Calculated properties

CdCaSb2 (#44) by DFT-HSE06 -> computed band gap Eg 0.0 eV
BaBi2F8 (C2/m) by DFT-HSE06 -> computed band gap Eg 5.7 eV
C5H9O3NS (P1) by r2SCAN+D4 -> computed band gap Eg 4.5 eV
Rb3KAu2Sb2 (Pm) by DFT-HSE06 -> computed band gap Eg 1.6 eV
Ti3Pd4Sb4 (P-43m) by DFT-PBE -> computed band gap Eg 0.4 eV
HfLiCsO3 (#63) by G0W0 with spin-orbit coupling -> computed band gap Eg 6.9 eV
BePt (#198) by DFT-r2SCAN -> computed band gap Eg 0.0 eV
InCdBr3 (#63) by DFT-HSE06 -> computed band gap Eg 3.2 eV
NiMnP2 (#11) by r2SCAN+rVV10 -> computed band gap Eg 0.0 eV
CuCsP2S6 (#5) by r2SCAN+rVV10 -> computed band gap Eg 1.6 eV
Pb2SeCl2 (#164) by DFT-HSE06 -> computed band gap Eg 2.2 eV
Lu3La2P4 (#166) by DFT-PBE -> computed band gap Eg 0.0 eV
Ti2Cu2NaTe4 (#160) by DFT-HSE06 -> computed band gap Eg 0.0 eV
NiFeBaAs2 (#119), no spin by DFT-r2SCAN -> computed band gap Eg 0.0 eV
ordered Cd0.75Zn0.25S (#215) by an optimally tuned hybrid with spin-orbit coupling -> computed band gap Eg 2.8 eV
TcPbO4 (#88) by DFT-r2SCAN -> computed band gap Eg 0.0 eV